Calculated properties

AcBr3 (P6_3/m) | r2SCAN+rVV10 | net spin moment: 0.00 μB/atom
CsLiWO4 (R3) | DFT-PBE | net spin moment: 0.00 μB/atom